Within DFT (r2SCAN), H added to a regular As-As bond near the interface of Al2O3 on the As-terminated (001) face of GaAs (1.0 Å into the GaAs from its upper (001) interface with Al2O3, arsenic-terminated (interface 1)) (remark: one site in one model; a metastable level in HSE06; the same calculation in HSE06 missed its lab check) is found to have a transition level above valence band of GaAs (0/-1) of 0.04 eV. Within TASK, missing O atom near the interface of a HfO2 film on GaAs(110) (depth 0.0 Å into GaAs from interface 1 (top GaAs(110)/HfO2 interface), bonded to 1 Ga and 1 Hf) (remark: one site in one model; a metastable level in HSE06; the same calculation in HSE06 missed its lab check) is found to have a transition level above valence band of GaAs (0/-1) of 1.17 eV and a transition level above valence band of GaAs (-1/-2) of 1.29 eV. V_As near the In0.5Ga0.5P/GaAs(001) interface, with the In0.5Ga0.5P pseudomorphic (depth 2.1 Å in GaAs from interface 1, 4 Ga nearest neighbours) was studied in TASK (remark: one site in one model; the same calculation in HSE06 missed its lab check), where its transition level above valence band of GaAs (+1/-1) equals 0.66 eV. V_As near the Al0.25Ga0.75As/GaAs(001) interface, with the Al0.25Ga0.75As pseudomorphic (7.8 angstroms inside the Al0.25Ga0.75As from interface 2, at a site with 1 Al and 3 Ga bonds) was studied in HISS (remark: one site in one model; not converged with the cell's size; the same calculation in HSE06 missed its lab check), where its transition level above valence band of GaAs (-1/-3) equals 1.33 eV.